Simulation summary

With r2SCAN+rVV10, we obtain for the zinc carbide ZnC [P6₃/mmc] a mean Bader charge (Zn) of 0.01 e and a mean Bader charge (C) of -0.01 e.
With DFT (r2SCAN), we obtain for the palladium aluminum selenide Pd₈Al₂Se [C2/m] a mean Bader charge (Pd) of -0.47 e, a mean Bader charge (Al) of 1.97 e and a mean Bader charge (Se) of -0.15 e.
With DFT (r2SCAN), we obtain for the Ba-Y-Ag compound BaY₅Ag₆ [Cmmm] a mean Bader charge (Ba) of 1.05 e, a mean Bader charge (Y) of 1.58 e and a mean Bader charge (Ag) of -1.49 e.
With r2SCAN+U, we obtain for MnNbO₃F [P2₁/m] a mean Bader charge (Mn) of 1.62 e, a mean Bader charge (Nb) of 2.84 e, a mean Bader charge (O) of -1.21 e and a mean Bader charge (F) of -0.81 e.
With DFT (r2SCAN), we obtain for the niobium vanadium silicide Nb₂V₃Si [R-3m] a mean Bader charge (Nb) of 0.50 e, a mean Bader charge (V) of 0.14 e and a mean Bader charge (Si) of -1.41 e.
With DFT (r2SCAN), we obtain for the sodium copper hafnium sulfide NaCuHfS₃ [Cmcm] a mean Bader charge (Na) of 0.89 e, a mean Bader charge (Cu) of 0.42 e, a mean Bader charge (Hf) of 2.22 e and a mean Bader charge (S) of -1.18 e.
With DFT (r2SCAN), we obtain for the W-Mo compound W₇Mo₅ [C2/m] a mean Bader charge (W) of -0.06 e and a mean Bader charge (Mo) of 0.08 e.
Calculations on Li₄GaSbO₆ [C2] with DFT (r2SCAN) yield a mean Bader charge (Li) of 0.90 e, a mean Bader charge (Ga) of 1.96 e, a mean Bader charge (Sb) of 3.01 e and a mean Bader charge (O) of -1.43 e.
Calculations on the Ti-Mo-Mn compound Ti₅MoMn₆ [Immm] with DFT (r2SCAN) yield a mean Bader charge (Ti) of 1.17 e, a mean Bader charge (Mo) of -0.20 e and a mean Bader charge (Mn) of -0.94 e.
With r2SCAN+rVV10, we obtain for Rb₃N₂F₉ [P321] a mean Bader charge (Rb) of 0.89 e, a mean Bader charge (N) of 0.93 e and a mean Bader charge (F) of -0.50 e.
Calculations on the magnesium rhodium tin boride Mg₂Rh₅SnB₂ [P4/mbm] with DFT (r2SCAN) yield a mean Bader charge (Mg) of 1.64 e, a mean Bader charge (Rh) of -0.76 e, a mean Bader charge (Sn) of 0.57 e and a mean Bader charge (B) of -0.03 e.
With DFT (r2SCAN), we obtain for the La-Ni-Al compound La₂Ni₂Al [P4/mbm] a mean Bader charge (La) of 1.20 e, a mean Bader charge (Ni) of -1.03 e and a mean Bader charge (Al) of -0.34 e.
With DFT (r2SCAN), we obtain for K₂Hg(BrO₃)₂(NO₃)₂ [Pnnm] a mean Bader charge (K) of 0.90 e, a mean Bader charge (Hg) of 1.26 e, a mean Bader charge (N) of 0.89 e, a mean Bader charge (Br) of 2.11 e and a mean Bader charge (O) of -0.75 e.
Calculations on the rubidium thorium rhenium nitride Rb₂ThRe₂N₆ [C2/m] with DFT (r2SCAN) yield a mean Bader charge (Rb) of 0.84 e, a mean Bader charge (Th) of 2.67 e, a mean Bader charge (Re) of 1.80 e and a mean Bader charge (N) of -1.32 e.
Calculations on Ti₅Si₂As₂ [Cmce] with DFT (r2SCAN) yield a mean Bader charge (Ti) of 1.28 e, a mean Bader charge (Si) of -1.59 e and a mean Bader charge (As) of -1.60 e.
With DFT (r2SCAN), we obtain for the Mg-In compound Mg₅In [P-62m] a mean Bader charge (In) of -3.18 e.